DFT results

At the r²SCAN+rVV10 level, NpPb2K3Se6 (C2/m) shows an occupation n_3p per K atom of 6.0, a DOS-weighted average of E − EF over occupied K 3p states of -13.46 eV, an occupation n_6s per Pb atom of 1.9, a DOS-weighted average of E − EF over occupied Pb 6s states of -6.84 eV, an occupation n_6p per Pb atom of 1.6 and an occupation n_6d per Np atom of 2.4.

According to DFT (r2SCAN), Sc6SiSe5 (C2/m) has a lightness (L*) of 58, a CIELAB red-green coordinate a* of -7, a CIELAB b* of -4 and a CIE 1976 a,b chroma of 8.

According to r²SCAN+rVV10, SrPbIn2I6 (R3) has a Bader partial charge averaged over Sr sites of 1.54 e, a Bader partial charge averaged over Pb sites of 1.05 e, a Bader partial charge averaged over In sites of 0.66 e and a Bader partial charge averaged over I sites of -0.65 e.

According to DFT (r2SCAN), CuRh5Sc4 (P4/mmm) has a R(450 nm) of 38 %, a R(550 nm) of 45 %, a R(633 nm) of 54 % and a R(650 nm) of 55 %.

According to DFT (r2SCAN), ZnTiZr2 (P4/mmm) has a compression modulus of 96 GPa.

According to DFT (r2SCAN), BaIr2Zn5 (Immm) has a position of the reflectivity dip of 640 nm and a R_min at the reflectivity dip of 55 %.

According to r²SCAN+rVV10, Rb3Pb2SnCl9 (P-3m1) has a computed min. direct gap of 1.77 eV and a computed Eg^SOC of 0.78 eV.

At the DFT (r2SCAN) level, AlV5C2 (Immm) shows a Bader partial charge averaged over V sites of 0.79 e, a Bader partial charge averaged over Al sites of -0.17 e and a Bader partial charge averaged over C sites of -1.89 e.

At the r²SCAN+U+rVV10 level, CsMnPuCl6 (P312) shows an effective mass of electrons in the (001) plane of 28 m_e.

At the r²SCAN+rVV10 level, KPdSb2 (R3m) shows an occupation n_3p per K atom of 6.0, a DOS-weighted average of E − EF over occupied K 3p states of -15.20 eV, an occupation n_4d per Pd atom of 9.3, a DOS-weighted average of E − EF over occupied Pd 4d states of -3.79 eV, an occupation n_5s per Sb atom of 1.7 and a DOS-weighted average of E − EF over occupied Sb 5s states of -9.43 eV.

At the r²SCAN+rVV10 shifted to the HSE06 gap level, C16H13FO2S (P-1) shows a long-wavelength refractive index of 1.87, an optical dielectric constant of 3.48, a refractive index at 589 nm of 1.95, a long-wavelength birefringence of 0.524, a Δn at 589 nm of 0.663 and a V-number of 12.

According to r²SCAN+rVV10, GdAgCs2Cl6 (Fm-3m) has a site-averaged Gd spin moment (incl. induced contributions) of 7 Bohr magnetons.